{"compound": "the reaction CH3CCH2* → CH3CCH* + H* on Al-terminated NiAl(100)", "method": "RPBE//rev-vdW-DF2", "remark": "not checked against measurements", "reaction energy for separately adsorbed reactants and products [eV]": -0.31}
{"compound": "H migration at Mo(100) (toward the bulk)", "system": "1.3 H/nm², most stable surface site → most stable subsurface site within the top 2.15 Å, no tunneling correction", "method": "rev-vdW-DF2 + harmonic transition-state theory", "remark": "this method missed its lab check; rough, as the saddle is mainly a motion of other atoms", "log₁₀[k(200 °C)/s⁻¹]": -1.1, "log₁₀[k(300 °C)/s⁻¹]": 1.4, "log₁₀[k(400 °C)/s⁻¹]": 3.1}
{"compound": "ZB AlN containing 25% zinc and 8.33% molybdenum (cation basis)", "system": "stress-free, Al32Zn12Mo4N48 SQS supercell, one configuration", "method": "HSE06 on r2SCAN+rVV10 geometries", "remark": "not checked against measurements; an electronic state is unsure; a structure has almost no gap, so the k-mesh may be too coarse", "relative energy with respect to the wurtzite phase [meV per formula unit]": -22.5}
{"compound": "amorphous In-Ga-Zn-O (In:Ga:Zn = 3:1:1)", "system": "Zn atom (bonded to 4 O at 1.96 to 2.12 Å), quenched sample no. 8, free of defects", "method": "r2SCAN with semicore states", "remark": "such values missed their lab check; a learned potential made the glass; the sign means little, as η is near 1", "⁶⁷Zn quadrupole coupling C_Q (eQV_zz/h) [MHz]": 17.8}
{"compound": "amorphous In-Ga-Zn oxide (In:Ga:Zn = 1:2:1)", "system": "O atom (bonded to 1 In, 1 Ga and 1 Zn; 3.05 Å from the defect) at interstitial H (charge -1; as a hydroxyl; nearest metals Ga at 2.2 Å, Zn at 2.4 Å, Zn at 2.5 Å, Ga at 2.5 Å and Zn at 2.6 Å)", "method": "r2SCAN meta-GGA", "remark": "such values missed their lab check; a learned potential made the glass; metals trap two of the electrons, and in HSE06 such forms are almost never as stable as charge +1; includes a lasting rearrangement of the glass", "oxygen-17 quadrupolar coupling C_Q [MHz]": 5.54, "quadrupolar asymmetry parameter ηQ": 0.28}
{"compound": "a shorted capacitor of polar (Pca21) Hf0.5Zr0.5O2 (001) between N-ended TiN(111) electrodes", "system": "8 cation planes thick, ordered alloy, rock-salt TiN strained to fit the film, abrupt single-domain model, polarization counted from cubic fluorite, with 1/2 O added and 1/2 H added for each outermost cation at its top interface, polarized toward the top interface", "method": "r2SCAN+rVV10", "remark": "not checked against measurements; an electrode reconstructed", "zero-field out-of-plane polarisation of the structure at the film centre, referenced to the cubic fluorite phase [μC/cm²]": 56.8, "electric flux density D at mid-thickness of the film [μC/cm²]": 57.4, "perpendicular strain ε⊥ at the centre of the film, measured from bulk with the same in-plane lattice [%]": -0.1}
{"compound": "wurtzite BeO", "space_group": "P63mc, no. 186", "system": "point defect Ag(i)", "method": "HSE06 hybrid DFT", "shortest Ag–O separation, defect charge +3 [Å]": 1.84, "shortest Ag–O separation, defect charge +2 [Å]": 1.90, "shortest Ag–O separation, defect charge +1 [Å]": 1.98}
{"compound": "amorphous InGaZnO4 with 6.9 OH/nm²", "system": "band of the O-H stretch of weakly hydrogen-bonded OH bonded to two Zn (the higher in wavenumber of 2 such; one mode per cell) at the reacting site before the step O-MoO2Cl* + H2O → O-MoO2(OH)* + HCl (earlier: MoO2Cl2 binds at O-H and loses Cl as HCl), lateral cell size 1.2 nm²", "method": "rev-vdW-DF2", "remark": "one small patch, and a learned potential made the glass", "average interatomic distance in the bonds that stretch [Å]": 0.976}
{"compound": "non-crystalline Ga-Zn oxide of metal composition Ga:Zn = 1:1", "system": "O atom (bonded to 2 Ga and 1 Zn; 2.90 Å from the defect) at an O vacancy holding one H (charge +1; as H on metal; the missing O was bonded to 2 Ga and 1 Zn; nearest metals Ga at 1.8 Å, Ga at 2.7 Å, Zn at 3.0 Å, Zn at 3.5 Å and Ga at 3.6 Å)", "method": "HSE06 on r2SCAN geometries", "remark": "such values missed their lab check; a learned potential made the glass", "oxygen-17 quadrupolar coupling C_Q [MHz]": 5.75}
{"compound": "hydroxylated monoclinic HfO2(-111), with 2.3 terminal OH and 2.3 bridging OH per nm²", "system": "band of the antisymmetric C-H stretch of CH2 bonded to two C (one mode per cell) at the reacting site after the step O-H* + Ru(EtCp)(dmpd) → O-Ru(EtCp)* + Hdmpd (dmpd = 2,4-dimethylpentadienyl), 1.3 nm² cell", "method": "r2SCAN+rVV10", "remark": "not checked against measurements; the product may have lower forms", "IR intensity per cell with the field normal to the surface [km/mol]": 0.9}
{"compound": "O3 adsorbed on GaN(10-10) carrying a single NH2 on every top-layer Ga and a single H on every top-layer N", "system": "coverage 1.01 per nm², reacted: split into NOH2 (with NH2 from the surface, unbound) and O2 (on Ga), 1 O-O bond opened", "method": "RPBE-D3//r2SCAN+rVV10", "remark": "not checked against measurements; other products may be lower", "reactive adsorption energy relative to the gas-phase molecule (negative = exothermic) [eV]": -1.32}
{"compound": "aqueous conversion of [Co(C6H8N3O2)(H2O)3]⁺ (octahedral, quartet, ligand bound by 1 amine N, 1 carboxyl O and 1 ring N, protonated at ring N) to [Co(C6H8N3O2)(H2O)2]⁺ (square pyramidal, quartet, ligand bound by 1 amine N, 1 carboxyl O and 1 ring N, protonated at ring N)", "system": "balanced by liquid water; ligand, in any protonation state: L-histidinate", "method": "ωB97M-V/SMD//B3LYP-D4 with no outer waters", "remark": "not checked against measurements", "standard free energy change ΔG° at 25 °C [kJ mol⁻¹]": 15.4}